{"compound": "hydroxylated monoclinic ZrO2(-111), with 4.5 bridging OH per nm²", "system": "reaction C4H9S* → C4H8 + S* + H* at a full inhibitor layer of butanethiol (bound by BuSH + OH* → C4H9S* + H2O; 3.0 per nm²), 1.33 nm² cell", "method": "transition-state theory on HSE06-D3(BJ)//r²SCAN+rVV10", "remark": "r2SCAN+rVV10 missed its lab check on layers' densities and losses; with estimated vibrations", "log10 of the forward rate constant in s⁻¹ at 250 °C": -8.7}
{"compound": "gas-phase reaction MoEt6 + NH3 → MoEt5(NH2) + C2H6", "method": "transition-state theory on PBE0-D3(BJ)", "remark": "not checked against measurements; the barrier from the reactants' complex may be much higher", "log10 of the pseudo-first-order rate coefficient (s⁻¹) at 200 °C under 100 Pa of the co-reactant": -7.8, "log10 of the pseudo-first-order rate coefficient (s⁻¹) at 300 °C under 100 Pa of the co-reactant": -6.0, "log10 of the pseudo-first-order rate coefficient (s⁻¹) at 400 °C under 100 Pa of the co-reactant": -4.7}
{"compound": "rhenium", "space_group": "P6_3/mmc", "system": "point defect H_i, most stable site, H next to 6 Re", "method": "DFT (r2SCAN)", "partial charge on hydrogen from Bader analysis [e]": -0.32, "H Bader volume [Å3]": 2.7}
{"compound": "VN", "space_group": "P-6m2", "system": "Ru migration by the vacancy mechanism, on N's site, paired with a vacancy of N", "method": "optB86b-vdW on r²SCAN geometries", "remark": "not checked against measurements; an upper bound; a lower path may be missing; activation energies built on it missed their lab check", "activation energy for migration within the (001) plane [eV]": 3.62}
{"compound": "Si(110):H", "system": "gain peak (mostly the Si-H stretch of SiH bonded to Ge and two Si) in the infrared difference spectrum (after less before, reacting groups only, field normal to the surface, 20 cm-1 line width) of the step H* + H* → H2(g) (at two bonded surface atoms (Si-H and Ge-H)), 1.3 nm² cell", "method": "r²SCAN+rVV10", "remark": "the product may have lower forms", "harmonic frequency [cm-1]": 2129}
{"compound": "clean (0001) face of Al2O3 in the alpha phase", "system": "Si atom (bonded to H and 3 C) of intact adsorbed SiHMe3, coverage 0.73 per nm²", "method": "PBEsol ΔSCF on r²SCAN+rVV10 geometries", "remark": "its lab check passed, but had no case like this; at best metastable, as a reacted form is lower", "silicon 2p3/2 ionisation energy referred to the adsorbate-free surface's vacuum level after calibration against a single measured line [eV]": 106.29}
{"compound": "zb-Al0.67Sc0.33N:B with B on 4.17% of cation sites", "system": "stress-free, one quasi-random Al30Sc16B2N48 cell", "method": "r²SCAN+rVV10", "effective coordination number of Al": 4.0, "average length of bonds to Al [angstrom]": 1.908, "effective coordination number of Sc": 4.0, "average length of bonds to Sc [angstrom]": 2.070, "effective coordination number of B": 3.9, "average length of bonds to B [angstrom]": 1.673}
{"compound": "polar orthorhombic (Pca21) Hf0.5Zr0.5O2", "system": "(001) film at 0% biaxial strain, one quasi-random Hf16Zr16O64 cell, uniform polarization reversal with oxygen crossing the cation planes, through Pbcm", "method": "r²SCAN+rVV10", "remark": "not checked against measurements", "ΔEsw (switching barrier) [meV per formula unit]": 150.5, "spontaneous polarisation along c, taken as half the switched charge [μC cm⁻²]": 67.3}